First-principles data

Cu4SiGeTe6 [Cm] / PBEsol+D3(BJ) (remark: doubtful: it includes the strain energy of another functional's geometry) / formation energy: 0.03 eV per atom
SnBiSe [P3m1], Pb replacing Bi (next to 3 Bi and 3 Se), 1 out of 8 / PET-OMAD-S (machine-learned potential) (remark: doubtful: it includes the strain energy of another functional's geometry) / substitution energy: -0.04 eV
LaCo2Ga5 (010) surface [Immm], 6.8 Å thin film / SevenNet-l3i5 (machine-learned potential) / surface energy: 1.03 J/m²
HfTiCu2Ge4 [P4mm], neutral Ti-site vacancy, 32-atom supercell / r2SCAN / mean outward shift of the defect site's first shell of neighbours: -0.029 Å / largest shift of a host atom: 0.063 Å
Ca4Ag2InGa (11-20) surface [R-3m], 5.2 Å thin film / LDA / work function: 2.32 eV
Ba2Zn [I4/mmm] / r2SCAN / lattice constant a: 4.151 Å / lattice constant c: 15.24 Å / density: 4.300 g/cm³ / mean distance to the nearest neighbour: 3.501 Å / shortest distance between two atoms: 3.501 Å
Co2PtNiCu4 (11-20) surface [P3m1], 5.1 Å thin film / optB88-vdW / net magnetic moment: 0.48 μB per atom
La3Te2S (10-10) surface [P-3m1], 11.2 Å thin film / r2SCAN / work function: 3.17 eV
FeRh5Ga4 [P4/mmm] / r2SCAN+rVV10 / density of states within about 0.2 eV of the Fermi level: 0.368 states/eV per atom / spin polarisation near the Fermi level: -24.46 % / largest spin moment on one atom: 3.412 μB
ScCuIn (10-10) surface [P-62m], 6.3 Å thin film / r2SCAN / surface energy: 1.58 J/m²
NbNi2Al3 (110) surface [P4/mmm], 4.0 Å thin film / r2SCAN / density of states within about 0.2 eV of the Fermi level: 0.566 states/eV per atom
La2GaAl7 [P-4m2] / HSE06 / formation energy: -0.43 eV per atom